Calculated properties

| Crystal | Space group | System | Theory | Remark | Result |
|---|---|---|---|---|---|
| TiSi2O6 glass | - | one NH3 molecule | transition-state theory on r2SCAN+rVV10 | not checked against measurements; a learned potential made the glass; may hold only below about 10^-7 Pa; uncertain by an order of magnitude or more; a real film may be far more permeable; in some cells one of the path's saddles is unconfirmed, so the barrier may be too low, or a lower path may be missing, or counted from a lower form of the glass | log10 permeability in mol/(m s Pa) at 25 °C (dilute-gas limit, median of 5 cells) -22.9 |
| oxygen diffusing through bulk molybdenum | - | - | RPBE+D4 | the same calculation in r2SCAN missed its lab check; the path in the bulk is nearly flat, and its top is unsure | interstitial O hop barrier 0.06 eV |
| N in place of O at the 180° domain wall on (010) in polar orthorhombic (Pca21) Hf0.5Zr0.5O2 | - | with the tetragonal pattern kept and the polar layers in register, cations ordered in planes that alternate along c, at -1% biaxial strain across the polar axis, charge -1, defect at (0.25, 0.75, 0.25) of the non-polar parent's cell, 3-fold O site, one defect per 53 Å² of wall, wall moving with oxygen staying in its cation tetrahedron | LDA on r2SCAN+rVV10 geometries | not checked against measurements; may be far too low, as this method favours a form midway through the step | domain-wall motion barrier without the defect, for the same wall area 0.025 eV |
| (100)-oriented Si0.5Ge0.5 with a 2×1 surface whose dimer atoms each carry one H | - | etch step (*Ge)2(*SiH)Ge• + XeF2(g) → (*Ge)2(*SiH)GeF + XeF(g) (the dangling bond taking F from XeF2), periodic slab with a lateral area of 1.22 nm² | HSE06-D3(BJ)//r2SCAN+rVV10 | not checked against measurements; one random arrangement of the alloy | binding energy of the reactant to the surface (negative if bound) -0.26 eV |
| Al2O3 bulk | R-3c | etch reaction 1/2 Al2O3(s) + 3 HCl(g) + THF(g) → AlCl3(THF)(g) + 1.5 H2O(g) | HSE06-D3(BJ)//r2SCAN+rVV10 | only r2SCAN+rVV10 has a lab check's verdict | energy of the overall reaction per atom removed -0.03 eV |
| vacant O site near the interface of SiO2 on both polar faces of GaN | - | 6.1 Å into the amorphous SiO2 from interface 1, the Ga face, (0001), of GaN against SiO2, total charge 0, reaction: Si-Si + a free H atom → Si• + H-Si, or a bridge of H | r²SCAN | one path at one site in one model; a doubtful saddle; no saddle lies above both ends; not checked against measurements | TS energy relative to the neutral site and a gas-phase H atom -0.09 eV |
| amorphous In-Zn oxide (In:Zn = 1:2) | - | Zn atom (neighbours O at 1.94, 1.96 and 2.01 Å; H at 1.66 Å; nearest metal Zn at 2.58 Å; 1.66 Å from the defect) at interstitial H (charge -1; as H on metal; nearest metals Zn at 1.7 Å, Zn at 1.7 Å, Zn at 2.6 Å, Zn at 2.7 Å and Zn at 2.9 Å) | LAK on r2SCAN geometries | such values missed their lab check; a learned potential made the glass; usually not the lowest form at this charge; includes a lasting rearrangement of the glass | ⁶⁷Zn NMR quadrupolar coupling parameter C_Q 19.1 MHz; ηQ 0.65 |
| Hf2Si2O5N2 glass | - | reaction Si-O + H2 → Si-H + H-O of one molecule with one Si-O bond, bond length 1.61 Å, one bond selected for a low transition-state energy, attacked Si (CN: 3 O, 1 N), leaving O (CN: 1 Si, 1 Hf) at 97° to the Si–O bond | r2SCAN+rVV10 | barely checked against measurements; a learned potential made the glass; other bonds change too; probably about 0.2 eV too low, to judge by coupled cluster on molecules; the search is unsure in glasses with a metal; includes the molecule's move from another atom, where it may react more easily; the attacked bond doesn't fully break; a higher saddle may lie on the way | ETS − E(lowest state of the molecule beside the bond) 0.79 eV |